DFT results

Crystal, Symmetry, Method, Formation energy [eV/atom]
PbCu4(AsO4)3, P-1, r2SCAN+U, -1.24
Ag6TcBr12, R-3, r2SCAN+rVV10, -0.42
V3W5, Im-3m, r2SCAN, -0.09
K2Lu(CO3)(PO4), P21/m, r2SCAN, -2.55
Ca5La, P4/mmm, r2SCAN, 0.03
FeRh3Ir12, P4/mmm, r2SCAN, -0.03
CaIn2Bi2, I4/mmm, r2SCAN+rVV10, -0.28
RbCeF5, C2/c, r2SCAN, -3.79
La2Pd2Cu, Immm, r2SCAN, -0.62
Sc3NiPt2, P-3m1, r2SCAN, -1.04
La2In3Al, Fmmm, r2SCAN, -0.61
ZrTeS, R3m, r2SCAN+rVV10, -1.41
MnGa2Br4Cl4, C2/m, r2SCAN+U+rVV10, -1.20
C4H5BrN2S, Pca21, r2SCAN+rVV10, -0.11
LaCuAl, P21/c, r2SCAN, -0.37
Nb4Rh5As5, I-4, r2SCAN, -0.65
Sr3Zn2Sb4, C2/m, r2SCAN+rVV10, -0.86
C7H6N2S, P21/m, r2SCAN+rVV10, -0.05
Ti4Mn3Ga, Pmmm, r2SCAN, -0.22
LaNi4Si4, I4/m, r2SCAN, -0.58
Sr2CuTe2F2, P-4m2, r2SCAN, -2.37
MgHfTeO6, P-31c, r2SCAN, -2.35
HfMo5, Cmmm, r2SCAN, -0.03
La2Au3Ga4Ge, P-4m2, r2SCAN, -0.72